First-principles data

## GeSbSe (space group Cmm2)
r2SCAN+rVV10 results
bulk modulus: 25 GPa

## TaIr (space group P4/mmm), wavelength: 1000, thickness: 10
PBEsol, from the optical spectrum results
plasma energy of the free electrons: 7.69 eV

## Tl2PdAs4Se8 (space group Cm)
r2SCAN+rVV10 results
volume: 27.1 Å³ per atom

## CaMg4SnBi2 (space group Amm2)
HSE06 results
volume: 29.0 Å³ per atom

## V4SiC2 (space group Cmcm)
isotropic Eliashberg theory in r2SCAN results
superconducting temperature by isotropic Eliashberg theory: 0.3 K

## WOF4 (space group I4/m), (140) surface
r2SCAN+U+rVV10 results
surface energy: 0.13 J/m²

## AcPb3 (space group Pm-3m)
r²SCAN results
shear modulus: 17 GPa
Young's modulus: 47 GPa

## Rb4Cu2HgO4 (space group C2/m), temperature: 300
Boltzmann equation in PET-MAD, on a structure that the potential relaxed and DFT didn't results
share of the lattice thermal conductivity that is tunnelling between modes at 300 K by the Boltzmann equation in a learned potential: 40.00 %
share of the heat-carrying phonons' scattering that is by four-phonon collisions at 300 K by the Boltzmann equation in a learned potential: 13.0 %
free path beyond which half of the heat is carried at 300 K by the Boltzmann equation in a learned potential: 4.7 nm
lattice thermal conductivity along a at 300 K by the Boltzmann equation in a learned potential: 0.46 W/(m K)
lattice thermal conductivity along b at 300 K by the Boltzmann equation in a learned potential: 0.66 W/(m K)
lattice thermal conductivity along c at 300 K by the Boltzmann equation in a learned potential: 0.56 W/(m K)

## Lu4Cu3ZnSn4 (space group P3m1)
r²SCAN results
plasma energy in r2SCAN: 3.10 eV
resistivity at 300 K of a square wire 8 nm wide in r2SCAN: 37.8 μΩ cm
phonon-limited resistivity at 77 K by Ziman's formula in r2SCAN: 5.63 μΩ cm
Drude lifetime of the electrons at 300 K in r2SCAN: 17.5 fs
rise of the phonon-limited resistivity with temperature at 300 K in r2SCAN: 0.348 % per K
ratio of the highest to the lowest resistivity by direction in r2SCAN: 3.78

## LuAu3In2 (space group P-3m1)
r²SCAN results
shear modulus: 23 GPa
Young's modulus: 63 GPa

## DyZrSb (space group I4/mmm)
r2SCAN+rVV10 results
density: 8.32 g/cm³
energy above competing phases: -21 meV/atom
states at Fermi level: 0.93 per eV per atom

## LiInTe2 (lithium indium ditelluride) (space group R-3m)
r2SCAN+rVV10 results
formation energy: -0.66 eV per atom

## InAl2Sb3 (space group Cmc2_1)
a thermal average over PBEsol's bands (fitted to HSE06's, with spin-orbit coupling) results
holes' conductivity mass on HSE06's bands: 0.329 mₑ

## Li2Rh (space group P6/mmm), spin-orbit: if heavy
r²SCAN results
phonon-limited resistivity at 300 K along the best direction: 1.64 μΩ cm
ratio of the highest to the lowest resistivity by direction: 20.32
phonon-limited resistivity at 77 K by Ziman's formula in r2SCAN, with any correction for spin-orbit coupling: 0.68 μΩ cm
rise of the phonon-limited resistivity with temperature at 300 K in r2SCAN, with any correction for spin-orbit coupling: 0.374 % per K
Drude lifetime of the electrons at 300 K in r2SCAN, with any correction for spin-orbit coupling: 29.3 fs
plasma energy in r2SCAN, with any correction for spin-orbit coupling: 6.11 eV

## LiSiS (space group R-3m)
HSE06 results
theoretical least direct gap: 1.69 eV

## LiAgIn2Te4 (space group P222_1)
r²SCAN results
net magnetic moment: 0.00 μB per atom

## Na2GeS3 (space group Aea2)
HSE06 results
theoretical least direct gap: 3.63 eV

## Mo2Si2O7 (space group C2/m)
r2SCAN+U, at 300 K with vibrations results
volume at 300 K with vibrations by r2SCAN+U: 11.87 Å³ per atom

## Th2Zn17 (space group R-3m)
r²SCAN results
bulk modulus: 102 GPa

## InGaAlBiSb2 (space group P3m1), (11-20) facet
r²SCAN results
surface energy: 0.47 J/m²

## CaYMgSi2 (space group Pnma)
r²SCAN results
resistivity at 300 K of a square wire 8 nm wide in r2SCAN: 63.0 μΩ cm

## ZrSi2 (space group Cmcm)
r²SCAN results
resistivity at 300 K: 16.9 μΩ cm
experimental value: resistivity = 35 μΩ cm

## Ga2GeTe (space group Pmc2_1)
r2SCAN+rVV10, without spin-orbit coupling, averaged at 300 K, over all directions results
mean hole mass: 0.66 mₑ

## CaCrP2O7 (space group P2_1/c)
r2SCAN+U results
bulk modulus: 73 GPa